Computed values

Crystal  Space group  System  Method  Remark  Enthalpy of solution from the pure element [eV]
CaPtAl  No. 62  dilute Mg solute  r2SCAN meta-GGA  it replaces Al; with a chemical potential of -0.78 eV for the replaced atom  -0.27
Hf₃Ge₂  No. 127  dilute Zn solute  r2SCAN meta-GGA  it replaces Ge; with a chemical potential of -1.13 eV for the replaced atom  0.23